DFT results

Crystal  Symmetry  Functional  Remark  Direct absorption edge (α = 1 μm⁻¹) [eV]  Theoretical absorption onset relative to the band gap [eV]  Direct absorption edge (α = 10 μm⁻¹) [eV]  α_dir(589 nm) [per μm]  Maximum theoretical PV efficiency for a 0.5-micrometer-thick absorber (direct absorption only) [%]
TlSrScCl6  P-31c  r2SCAN+rVV10 shifted to the HSE06 gap  -  4.74  0.27  4.94  0.00  0.0
LiPaCl6  C2/m  r2SCAN+rVV10 shifted to the HSE06 gap  -  4.38  0.29  4.47  0.00  0.0
monoclinic praseodymium aluminium borate  -  r2SCAN shifted to the HSE06 gap  4f levels left out  7.17  0.35  8.04  0.00  0.0
Rb4IBr3  Cmmm  r2SCAN+rVV10 shifted to the HSE06 gap  -  5.16  0.14  6.11  0.00  0.0
C12H22O2  P21  r2SCAN+rVV10 shifted to the HSE06 gap  -  6.16  0.17  6.16  0.00  0.0
bismuth metaphosphate  P21/c  r2SCAN shifted to the HSE06 gap  -  6.26  0.05  6.50  0.00  0.0
C4H6N8O4  Fdd2  r2SCAN+rVV10 shifted to the HSE06 gap  -  4.58  0.05  4.61  0.00  0.0
chenite (Pb4Cu(SO4)2(OH)6)  -  r2SCAN shifted to the HSE06 gap  -  5.36  1.01  6.15  0.00  0.0
Rb2CoMnBr6  P-1  r2SCAN+U+rVV10 shifted to the HSE06 gap  -  3.57  0.25  3.97  0.00  1.0
Ba3LaLuS6  R-3c  r2SCAN+rVV10 shifted to the HSE06 gap  -  3.19  0.04  3.34  0.00  2.8
SrS3O10  P21/c  r2SCAN shifted to the HSE06 gap  -  7.75  0.53  8.57  0.00  0.0
Fr2TeCl4  I4/mmm  r2SCAN+rVV10 shifted to the HSE06 gap  -  4.69  1.44  4.72  0.00  0.7
K5H3Br2  C2/m  r2SCAN+rVV10 shifted to the HSE06 gap  -  4.80  0.32  5.23  0.00  0.0
C34H22N4O8  P-1  r2SCAN+rVV10 shifted to the HSE06 gap  -  3.99  0.54  4.13  0.00  0.2
Gd3WO6(BO3)  P63  r2SCAN shifted to the HSE06 gap  -  5.05  0.23  5.44  0.00  0.0
Co5(HPO4)2(PO4)2·4H2O  C2/c  r2SCAN+U shifted to the HSE06 gap  -  4.96  0.14  6.92  0.00  0.0
Ca2LaNbO6  Pc  r2SCAN shifted to the HSE06 gap  -  5.35  0.25  5.51  0.00  0.0
KBiMgI6  P312  r2SCAN+rVV10 shifted to the HSE06 gap  -  3.53  0.03  3.67  0.00  1.1
RbFeBr3  P-1  r2SCAN+U+rVV10 shifted to the HSE06 gap  -  3.91  0.01  4.80  0.00  0.1
strontium metaniobate  Pbam  r2SCAN shifted to the HSE06 gap  -  4.80  0.68  5.06  0.00  0.0
SmSI  R-3m  r2SCAN+rVV10 shifted to the HSE06 gap  4f levels left out  3.64  0.35  4.20  0.00  0.7
MnInF5  Immm  r2SCAN+U shifted to the HSE06 gap  -  5.14  1.07  7.19  0.00  0.0
KAl(BH4)4  Fddd  r2SCAN shifted to the HSE06 gap  -  8.20  0.24  8.54  0.00  0.0
Tl2ZrBr5F  I4mm  r2SCAN+rVV10 shifted to the HSE06 gap  -  3.95  0.57  4.21  0.00  0.2